Simulation summary

Cu5AuPt6 (No. 71)
functional: DFT-PBEsol
remark: without LO-TO splitting
ω_max(Γ): 237 cm-1

ordered Mg0.8Zn0.2Se (No. 119)
functional: DFT-PBEsol
remark: without LO-TO splitting
ω_max(Γ): 335 cm-1

InCo4S8 (No. 216)
functional: DFT-PBEsol
remark: without LO-TO splitting
ω_max(Γ): 428 cm-1

NaLi2AgI4 (I-42m)
functional: DFT-PBEsol
remark: without LO-TO splitting
ω_max(Γ): 291 cm-1

SnZnBa2 (No. 225)
functional: DFT-PBEsol
remark: without LO-TO splitting
ω_max(Γ): 98 cm-1

HgCdBeS3 (No. 156)
functional: DFT-PBEsol
remark: without LO-TO splitting
ω_max(Γ): 599 cm-1

NiRh8 (No. 139)
functional: MACE-MPA-0 (machine-learned potential)
remark: without LO-TO splitting
ω_max(Γ): 206 cm-1

Al5NiPdCa (No. 44)
functional: SevenNet-0 (machine-learned potential)
remark: without LO-TO splitting
ω_max(Γ): 412 cm-1

SnSr2S3 (No. 15)
functional: DFT-PBEsol
remark: without LO-TO splitting
ω_max(Γ): 232 cm-1

InAgCa2 (No. 225)
functional: DFT-PBEsol
remark: without LO-TO splitting
ω_max(Γ): 188 cm-1

Ni7Cu2 (P-31m)
functional: DFT-PBEsol
remark: without LO-TO splitting
ω_max(Γ): 279 cm-1

Pb5S3Se2 (I4/mmm)
functional: MACE-MPA-0 (machine-learned potential)
remark: without LO-TO splitting
ω_max(Γ): 239 cm-1

MgLaRhSi2 (I-4m2)
functional: PET-OMat-S (machine-learned potential)
remark: without LO-TO splitting
ω_max(Γ): 362 cm-1

BaGeOsO6 (P312)
functional: MACE-MPA-0 (machine-learned potential)
remark: without LO-TO splitting
ω_max(Γ): 683 cm-1

InMgBa4 (No. 123)
functional: PET-MAD-S 1.6 (machine-learned potential)
remark: without LO-TO splitting
ω_max(Γ): 157 cm-1

Al3PtRu4Ti2 (No. 160)
functional: DFT-PBEsol
remark: without LO-TO splitting
ω_max(Γ): 334 cm-1